hydroxylated m-HfO2(001) at a bridging OH coverage of 7.6 nm⁻², surface Hf atom (bonded to 6 O, and to Cl of the adsorbate; 1.1 Å below the adsorbate-free surface's top heavy atom) beside intact adsorbed MoO2Cl2, 0.95 nm⁻² coverage
functional: PBEsol ΔSCF on r2SCAN+rVV10 geometries
remark: its lab check passed, but had no case like this; its calibration, in a metal, may not carry over; less sure for a transition metal in a compound
core-level Hf 4f7/2 binding energy (from the vacuum level of the adsorbate-free surface, calibrated to one measured line): 20.95 eV

Mg substituting for Al at the Σ5 (310)[001] symmetric tilt grain boundary in L12 Al3Sc, GB solute coverage = 1.89 atoms nm⁻²
functional: r²SCAN
shortest Mg-Al distance: 2.78 Å
shortest Mg-Sc distance: 2.99 Å
expansion normal to the boundary, relative to the clean one: 0.04 Å

bare (100)-oriented TiN surface, ordered monolayer of the phosphonic acid C11H23O3P (R-PO(OH)2 → RPO3H* + ½ H2, R = undec-10-enyl), 4.48 molecules/nm², 2 per cell
functional: optB88-vdW on rev-vdW-DF2 geometries
remark: not checked against measurements; noisy by about 0.05 eV
work function of the uncoated surface: 3.19 eV

hexagonal La2O3 in P-3m1, F on O's site next to Ge on La's site, charge +1, spin 1/2, on the O site with 6 La at a mean 2.73 Å, about Cs symmetry, nucleus: La with 7 O at 2.34 to 2.69 Å, 3.47 Å from the atom with the most spin, mean of 2 alike
functional: DD-PBE0 on HSE06 geometries
remark: this charge is never the stable one
net spin on the atom (in its Voronoi cell): 0.005 electrons